crystal	case	theory	remark	result
pristine (010) facet of β-phase Ga₂O₃	C atom (in C5H7O2; bonded to 3 H and C; one of 2 alike) of reacted acetylacetone (enol) (split into C5H7O2 (on Ga) and H (on O)), areal coverage of 0.73 per square nanometer	r2SCAN+rVV10	the surface is metastable, as it has a lower form; other products may be lower	minimum bond distance r_min(C–H) 1.09 Å; longest C–H bond 1.10 Å; carbon–carbon bond length 1.48 Å; height above the topmost non-hydrogen atom of the adsorbate-free surface 2.6 Å
bare Rh(111) surface	C atom (bonded to 3 H, and to Rh of the surface) of intact adsorbed AlMe2Cl, areal coverage of 1.01 per square nanometer	r2SCAN+rVV10	partly dissociated, with a bond stretched by over 18%; at best metastable, as a reacted form is lower	minimum bond distance r_min(C–H) 1.09 Å; longest C–H bond 1.11 Å; distance from adsorbate C to the bonded surface Rh atom 2.14 Å; height above the topmost non-hydrogen atom of the adsorbate-free surface 2.2 Å
bare Mo(110) surface	C atom (bonded to 2 H and 2 C; 3.4 Å above the adsorbate-free surface's top heavy atom; one of 3 alike) of intact adsorbed HexSH, areal coverage of 0.89 per square nanometer	r2SCAN+rVV10	at best metastable, as a reacted form is lower	minimum bond distance r_min(C–H) 1.10 Å; longest C–H bond 1.11 Å; carbon–carbon bond length 1.52 Å
bare Cu(111)	C atom (bonded to 3 H and C) of intact adsorbed BuNH2, coverage 1.14 per nm²	r2SCAN+rVV10	-	minimum bond distance r_min(C–H) 1.09 Å; longest C–H bond 1.10 Å; carbon–carbon bond length 1.52 Å; height above the topmost non-hydrogen atom of the adsorbate-free surface 3.7 Å
bare W(110) surface	C atom (in C6H15NSi; bonded to 2 H and C, and to 2 W of the surface) of reacted SiH3(NiPr2) (split into C6H16NSi (on W) and H (on W)), areal coverage of 0.88 per square nanometer	r2SCAN+rVV10	other products may be lower	minimum bond distance r_min(C–H) 1.10 Å; longest C–H bond 1.15 Å; carbon–carbon bond length 1.54 Å; shortest C–W bond length to the surface 2.29 Å; largest C(adsorbate)–W(surface) bond distance 2.43 Å; height above the topmost non-hydrogen atom of the adsorbate-free surface 2.0 Å
bare RuAl(110)	C atom (bonded to 3 H and C; 3.3 Å above the adsorbate-free surface's top heavy atom; one of 3 alike) of intact adsorbed Si(OEt)4, coverage 1.00 per nm²	r2SCAN+rVV10	at best metastable, as a reacted form is lower	minimum bond distance r_min(C–H) 1.09 Å; longest C–H bond 1.10 Å; carbon–carbon bond length 1.51 Å
trimethylsilylated α-cristobalite SiO₂(101) (2.4 OSiMe3/nm², 2.4 OH/nm²)	surface C atom (bonded to 3 H, and to O of the adsorbate; 1.3 Å below the adsorbate-free surface's top heavy atom) beside reacted RuO4 (turned into CH3O4Ru (with CH3 from the slab, on Si)), areal coverage of 0.61 per square nanometer	r2SCAN+rVV10	one of several forms of this termination; other products may be lower	minimum bond distance r_min(C–H) 1.09 Å; longest C–H bond 1.10 Å; C–O bond length to the adsorbate 1.42 Å
bare Ir(111) surface	C atom (bonded to 3 H and O) of intact adsorbed SiMe3(OMe), areal coverage of 0.98 per square nanometer	r2SCAN+rVV10	-	minimum bond distance r_min(C–H) 1.09 Å; longest C–H bond 1.10 Å; r(C-O) 1.43 Å; height above the topmost non-hydrogen atom of the adsorbate-free surface 2.9 Å
gaseous tris(ethylcyclopentadienyl)yttrium (Y(EtCp)3)	C atom (bonded to 3 H and C; one of 3 alike), molecule in isolation	r2SCAN+rVV10	-	minimum bond distance r_min(C–H) 1.09 Å; longest C–H bond 1.10 Å; carbon–carbon bond length 1.53 Å
dimerized Si(100) (2×1) with a monolayer of H, one on each dimer atom	C atom (in C6H19AlN3; bonded to 3 H and N; C-N 1.45 Å; one of 4 alike) of reacted Al(NMe2)3 (turned into C6H19AlN3 (with H from the slab, on Si)), areal coverage of 0.85 per square nanometer	r2SCAN+rVV10	other products may be lower	minimum bond distance r_min(C–H) 1.09 Å; longest C–H bond 1.10 Å; height above the topmost non-hydrogen atom of the adsorbate-free surface 3.9 Å
gaseous ethyldimethylamine (NEtMe2)	C atom (bonded to 2 H, N and C), molecule in isolation	r2SCAN+rVV10	-	minimum bond distance r_min(C–H) 1.09 Å; longest C–H bond 1.11 Å; r(C-N) 1.46 Å; carbon–carbon bond length 1.52 Å
clean m-HfO₂(1̄11)	C atom (in C2H5S; bonded to 3 H and C) of reacted EtSH (split into C2H5S (on Hf) and H (on O)), areal coverage of 0.76 per square nanometer	r2SCAN+rVV10	other products may be lower	minimum bond distance r_min(C–H) 1.09 Å; longest C–H bond 1.10 Å; carbon–carbon bond length 1.52 Å; height above the topmost non-hydrogen atom of the adsorbate-free surface 2.5 Å